Computed values

HfO2 on SiO2 on Si(110), Si dangling bond (backed by three Si, a centre of the Pb family) near the interface, 0.9 Å into the Si from interface 1, the upper (110) face of Si against SiO2, Fermi level at the VBM of Si, against H2 molecules / HISS (remark: one site in one model; not checked against measurements) / ΔEf (q = +1) from the H-terminated site 0.40 eV / ΔEf (q = 0) from the H-terminated site 0.81 eV / ΔEf (q = -1) from the H-terminated site 2.41 eV
SiO2 on Si(001), Si dangling bond (backed by three Si, a centre of the Pb family) near the interface, 1.0 Å into the Si from interface 1, Fermi level at the VBM of Si, against H2 molecules / r2SCAN (remark: one site in one model; not checked against measurements) / ΔEf (q = 0) from the H-terminated site 1.17 eV / ΔEf (q = -1) from the H-terminated site 1.70 eV